DFT results

GGA-PBEsol run on Cd2HgS3 (Cmc21), (010) surface, 7.2 Å film finished: electron affinity = 4.56 eV
rev-vdW-DF2 run on Hf5SSe9 (Cm), sheet, 1 layer finished: formation energy = -1.30 eV per atom